Computed values

* BiSbTe3, Bi-site Si (SiBi) in a sheet, dopant: Si, 25%: r²SCAN+D3(BJ) (remark: doubtful: the moment doesn't fit the electron count, so bands are partly filled on this k-mesh) total spin moment ms of the cell 0.860 μB, max. atomic spin moment ms 0.128 μB
* InGa3Se2S2 [P3m1], Ge substituting for Ga (next to 1 Ga and 3 S), 8.33% Ge: PBE+D3 (remark: doubtful: the moment doesn't fit the electron count, so bands are partly filled on this k-mesh) total spin moment ms of the cell 0.664 μB, max. atomic spin moment ms 0.118 μB
* Mg2ZnO3 [P-3m1], Au substituting for Zn, 1 in 4: PBE+D3(BJ) total spin moment ms of the cell 0.998 μB, max. atomic spin moment ms 0.498 μB
* γ-silicon nitride, N-site C (CN), dopant: C, 3.12%: r²SCAN total spin moment ms of the cell 1 μB, max. atomic spin moment ms 0.293 μB
* C5Hf2Si3 [P3m1, trigonal], Hf-site Y (YHf) (site 1 of 2), 1 of 8 replaced: GGA-PBEsol total spin moment ms of the cell 1.001 μB, max. atomic spin moment ms 0.127 μB
* SSe2Zn3 [P63mc, hexagonal], Se-site I (ISe) (site 1 of 2), dopant: I, 25%: GGA-PBEsol (remark: doubtful) total spin moment ms of the cell 0.469 μB, max. atomic spin moment ms 0.120 μB
* HfSnSe4 [P-3m1], I substituting for Se (next to 3 Hf), 1 in 16: WC (remark: doubtful) total spin moment ms of the cell 0.332 μB, max. atomic spin moment ms 0.073 μB
* γ-alane, Al-site Ge (GeAl) (site 2 of 2), dopant: Ge, 8.33%: r²SCAN+D3(BJ) (remark: doubtful) total spin moment ms of the cell 1 μB
* MgCdSnSiO6 [R3], neutral Mg vacancy, 70-atom cell: r²SCAN+rVV10 total spin moment ms of the cell 2 μB, max. atomic spin moment ms 0.119 μB
* Li2O6SbTa [R3, rhombohedral], Ta-site Mo (MoTa), 1 of 4 replaced: LDA total spin moment ms of the cell 0.998 μB, max. atomic spin moment ms 0.642 μB
* rock-salt tin(II) telluride [Fm-3m, cubic], neutral Sn vacancy (VSn), 32 atoms per supercell: GGA-PBEsol (remark: doubtful: the moment doesn't fit the electron count, so bands are partly filled on this k-mesh) total spin moment ms of the cell 0.910 μB, max. atomic spin moment ms 0.052 μB
* MoAlB [C2/c], Mn substituting for Mo, 1 in 10: WC (remark: doubtful) total spin moment ms of the cell 1.552 μB